DFT results

[DFT (r2SCAN)] SmMnSi2 (Cmcm, no. 63): stiffness coefficient c44 = 80.6 GPa, stiffness coefficient c55 = 78.9 GPa, stiffness coefficient c66 = 85.1 GPa
[r²SCAN+rVV10] ordered WTe0.5Se1.5 (Pm, no. 6): stiffness coefficient c46 = -5.5 GPa